ScCuAl₂ (#63) | r²SCAN | reflectance at 450 nm: 53 % | reflectance at 550 nm: 56 % | reflectance at 633 nm: 58 % | reflectance at 650 nm: 58 %
BaZn₂Sn₂O₇ (#139) | r²SCAN | barium electric field gradient (Vzz): -4.77 ×10²¹ V/m² | EFG asymmetry (Ba): 0.00 | size of the Ba NMR quadrupolar coupling CQ: 27.2 MHz | highest Ba NQR frequency: 13.6 MHz | zinc electric field gradient (Vzz): 2.08 ×10²¹ V/m² | EFG asymmetry (Zn): 0.00
Sr₇Zr(BO₃)₆ (#148) | r²SCAN | mean Bader charge on strontium atoms: 1.66 e | mean Bader charge on zirconium atoms: 2.70 e | mean Bader charge on boron atoms: 2.39 e | mean Bader charge on oxygen atoms: -1.59 e
Sc₄SbTe₃ (#65) | r2SCAN+rVV10 | unscreened Drude ħω_p: 3.99 eV | minimum unscreened ħω_p over polarizations: 3.74 eV | lowest plasmon energy: 16.85 eV | solar absorptance αs (opaque): 57 % | visible transmittance T_vis at a film thickness of 10 nm: 56 % | hyperbolic bandwidth: 0.00 eV
FeCo₆Ge (#187) | r²SCAN | iron 3d occupation number per atom: 6.7 | barycentre of the filled part of the Fe 3d band referenced to the Fermi energy: -2.84 eV | cobalt 3d occupation number per atom: 7.8 | barycentre of the filled part of the Co 3d band referenced to the Fermi energy: -2.63 eV | germanium 4s occupation number per atom: 1.5 | barycentre of the filled part of the Ge 4s band referenced to the Fermi energy: -10.25 eV
RbLiUTe₃ (#63) | r2SCAN+rVV10 | magnetic moment: 0.00 μB per atom
LaV(PO4)2 (C2) | HSE06 | computed Eg^dir: 3.45 eV
CaOsSi (#129) | r²SCAN | unscreened Drude ħω_p: 2.51 eV | minimum unscreened ħω_p over polarizations: 1.19 eV | lowest plasmon energy: 7.12 eV | −Re(ε)/Im(ε) at a wavelength of 633 nm: 0.08 | solar absorptance αs (opaque): 52 % | visible transmittance T_vis at a film thickness of 10 nm: 46 %